Simulation summary

Compound	Space group	Case	Method	Remark	Result
NiSi	Pnma	substitutional Na on the Ni site (Na_Ni), rich limits from the elemental reference phases or the onset of spontaneous vacancy formation, neglecting secondary compound phases	optB86b-vdW on r2SCAN geometries	not checked against measurements	heat of solution of bulk sodium at the Ni-rich limit 4.09 eV; heat of solution of bulk sodium at the Si-rich limit 3.11 eV
NiAl	Pm3̄m	substitutional In on the Ni site (In_Ni)	optB86b-vdW on r2SCAN geometries	not checked against measurements	E_sol(In), μ_In = E_bulk(In), μ_Ni = E_bulk(Ni) 3.19 eV
amorphous Ti₃₈B₂₅N₃₇ with one added Si atom	-	relaxed from the largest voids, site-averaged	RPBE on r2SCAN geometries	not checked against measurements; a learned potential made the glass	E_sol vs. bulk Si 0.98 eV
NbC	Fm3̄m	substitutional W on the Nb site (W_Nb)	optB86b-vdW on r2SCAN geometries	not checked against measurements	E_sol(W), μ_W = E_bulk(W), μ_Nb = E_bulk(Nb) 1.58 eV
amorphous Ta₂N with one added Zn atom	-	relaxed from the largest voids, site-averaged	RPBE on r2SCAN geometries	not checked against measurements; a learned potential made the glass; the glass settled further at some sites	E_sol vs. bulk Zn 0.23 eV
TiSi₂	Fddd	Pd interstitial defect (Pdᵢ)	optB86b-vdW on r2SCAN geometries	not checked against measurements	impurity formation energy of Pd with μ_Pd = E_bulk(Pd) 1.99 eV
Ta₄N₅	I4/m	Co interstitial defect (Coᵢ)	PBEsol on r2SCAN geometries	not checked against measurements	impurity formation energy of Co with μ_Co = E_bulk(Co) 2.13 eV
amorphous Ru₅₀Ta₅₀ with one added Ta atom	-	relaxed from the largest voids, site-averaged	RPBE on r2SCAN geometries	not checked against measurements; a learned potential made the glass	E_sol vs. bulk Ta 0.59 eV; saddle-point solution energy of the lowest-barrier hop vs. bulk Ta 1.79 eV
amorphous Ta₂N with one added Au atom	-	relaxed from the largest voids, site-averaged	RPBE on r2SCAN geometries	not checked against measurements; a learned potential made the glass; the glass settled further at some sites	E_sol vs. bulk Au 0.26 eV
extra Cu atom in amorphous hydrogenated SiC (SiC:H) containing 42% H	-	in the 0 charge state, mean over the most stable site of each cell	r²SCAN	not checked against measurements; the glass is a bond-switching model	E_sol vs. bulk Cu 1.78 eV; solution energy with a gas-phase Cu atom as reference -2.12 eV
CoSi	P2₁3	F at a vacancy trap on the Si sublattice, F coordinated by 6 Co and 3 Si, vacancy formation energy included, F referenced to F₂ gas and removed Si to elemental Si	RPBE on rescaled r2SCAN geometries	not checked against measurements	energy of solution ΔE_sol (ZPE not included) 2.31 eV; solution energy including r2SCAN zero-point energy 2.32 eV
Al3Sc	Pm-3m	N trapped at a vacancy of Al, N next to 3 Al and 2 Sc, including the vacancy's formation, N taken from NH3 with release of H2, removed Al referred to the pure element	PBEsol on rescaled r2SCAN geometries	not checked against measurements	energy of solution ΔE_sol (ZPE not included) 1.48 eV; solution energy including r2SCAN zero-point energy 1.07 eV